DFT results

Within RPBE, an InNa5O4(101) slab (No. 59) (remark: relaxed again to a volume 9% larger than its try's) is found to have a H adsorption energy (RPBE) of -0.61 eV.

Within RPBE, a L10 ZnPd(101) slab (slab: large) is found to have a H adsorption energy (RPBE) of -0.08 eV, a ΔE_CO* (RPBE) of -0.65 eV and a ΔE(*H) − ΔE(*CO) (GGA-RPBE) of 0.57 eV.

a Mo3N2(10-10) slab (No. 194) (slab: large) was studied in RPBE, where its H adsorption energy (RPBE) equals -1.00 eV, its N adsorption energy (RPBE) equals -2.03 eV and its RPBE adsorption energy of H relative to that of N equals 1.03 eV.

a RhMgP(112) slab (No. 62) was studied in RPBE, where its H adsorption energy (RPBE) equals -0.25 eV, its S adsorption energy (RPBE) equals -1.14 eV and its RPBE adsorption energy of H relative to that of S equals 0.89 eV.

a Pd15CsBS2(001) slab (No. 1) was studied in RPBE, where its H adsorption energy (RPBE) equals 0.01 eV.

Within RPBE, the (0001) surface of Co7Si18 (R-3m) (slab: large) is found to have a H adsorption energy (RPBE) of -0.67 eV, a S adsorption energy (RPBE) of -0.99 eV and a RPBE adsorption energy of H relative to that of S of 0.32 eV.

CoNi2CuGa6 (P3m1) was studied in RPBE, where its H adsorption energy (RPBE) equals -0.18 eV, its ΔE_OH* (RPBE) equals 0.02 eV and its ΔE(*H) − ΔE(*OH) (GGA-RPBE) equals -0.20 eV.

a PtSi2(110) slab (No. 225) was studied in RPBE, where its H adsorption energy (RPBE) equals -0.35 eV.

The (01-11) surface of ZrCu2As2 (P-3m1) (slab: large) was studied in RPBE, where its H adsorption energy (RPBE) equals 0.60 eV, its ΔE_CO* (RPBE) equals -0.58 eV and its ΔE(*H) − ΔE(*CO) (GGA-RPBE) equals 1.17 eV.

Within RPBE, the (010) surface of Ti2AuN (Cmcm) (slab: large) is found to have a H adsorption energy (RPBE) of -0.49 eV.

Sc2Pt2SnTe (P-4m2) was studied in RPBE (remark: −0.43 eV and −0.03 eV on other faces), where its H adsorption energy (RPBE) equals -0.42 eV.

ThRu2Si2 (Fddd) (slab: large) was studied in RPBE, where its H adsorption energy (RPBE) equals -0.53 eV.

Within RPBE, a NaCl-type MnN(110) slab is found to have a H adsorption energy (RPBE) of -0.36 eV, a ΔE_OH* (RPBE) of -0.18 eV and a ΔE(*H) − ΔE(*OH) (GGA-RPBE) of -0.18 eV.

The (0001) surface of SrLa2Y5NiBi6S2 (P63mc) was studied in RPBE, where its H adsorption energy (RPBE) equals -0.95 eV.

an AlAs(110) slab was studied in RPBE, where its H adsorption energy (RPBE) equals 0.80 eV.

a TcMo4As4(110) slab (No. 87) was studied in RPBE, where its H adsorption energy (RPBE) equals -0.04 eV and its ΔE(*H) − ΔE(*OH) (GGA-RPBE) equals 0.18 eV.

Within RPBE, the (011) surface of Sr3O2Te (Immm) is found to have a H adsorption energy (RPBE) of 0.40 eV.

Within RPBE, an Al3Ga2ZnIr6(100) slab (No. 71) is found to have a H adsorption energy (RPBE) of -0.56 eV, a ΔE_OH* (RPBE) of -0.24 eV and a ΔE(*H) − ΔE(*OH) (GGA-RPBE) of -0.32 eV.

a GaCuPt2(111) slab (No. 123) (slab: large) was studied in RPBE, where its H adsorption energy (RPBE) equals -0.44 eV, its S adsorption energy (RPBE) equals -0.91 eV and its RPBE adsorption energy of H relative to that of S equals 0.47 eV.

Within RPBE, the (100) surface of Rb2MgAlGe2 (Pmma) (remark: relaxed again to a volume 8% larger than its try's) is found to have a H adsorption energy (RPBE) of -0.19 eV.

a BiPd5RhMg5(001) slab (No. 129) was studied in RPBE, where its H adsorption energy (RPBE) equals -0.01 eV.

The (01-12) surface of Mg8TiHg7 (R3m) was studied in RPBE, where its H adsorption energy (RPBE) equals -0.13 eV.

a Fe3MnAs8(110) slab (No. 10) (slab: large) was studied in RPBE, where its H adsorption energy (RPBE) equals -0.04 eV, its Cl adsorption energy (RPBE) equals -0.58 eV and its RPBE adsorption energy of H relative to that of Cl equals 0.54 eV.

Within RPBE, a CoFe(110) slab (No. 227) (slab: large) is found to have a H adsorption energy (RPBE) of -0.45 eV, a N adsorption energy (RPBE) of -0.52 eV and a RPBE adsorption energy of H relative to that of N of 0.06 eV.

Within RPBE, a D022 Mn3Ge(112) slab (slab: large) is found to have a H adsorption energy (RPBE) of -0.71 eV, a N adsorption energy (RPBE) of -0.69 eV and a RPBE adsorption energy of H relative to that of N of -0.03 eV.

a Sn8Ni7Mg9(110) slab (No. 216) was studied in RPBE, where its H adsorption energy (RPBE) equals -0.42 eV.

a PaYAs3(001) slab (No. 129) (slab: large) was studied in RPBE, where its H adsorption energy (RPBE) equals 0.39 eV, its ΔE_CO* (RPBE) equals -0.42 eV and its ΔE(*H) − ΔE(*CO) (GGA-RPBE) equals 0.81 eV.

a Mo3Se3I(10-11) slab (No. 148) was studied in RPBE, where its H adsorption energy (RPBE) equals 0.44 eV, its ΔE_OH* (RPBE) equals 0.34 eV and its ΔE(*H) − ΔE(*OH) (GGA-RPBE) equals 0.10 eV.

Within RPBE, the (001) surface of SrRu2P2 (I4/mmm) (slab: large) is found to have a H adsorption energy (RPBE) of 0.25 eV.

Within RPBE, a Ga3Pt2Li2Si(112) slab (No. 115) (slab: large) is found to have a H adsorption energy (RPBE) of -0.04 eV, a S adsorption energy (RPBE) of -1.46 eV and a RPBE adsorption energy of H relative to that of S of 1.42 eV.

Li3PtCu5Sn3 (Cmc21) (slab: large) was studied in RPBE, where its H adsorption energy (RPBE) equals -0.35 eV, its S adsorption energy (RPBE) equals -1.49 eV and its RPBE adsorption energy of H relative to that of S equals 1.14 eV.

Within RPBE, a Rh2CaB2(111) slab (No. 70) (slab: large) is found to have a H adsorption energy (RPBE) of -0.61 eV, a N adsorption energy (RPBE) of -1.04 eV and a RPBE adsorption energy of H relative to that of N of 0.43 eV.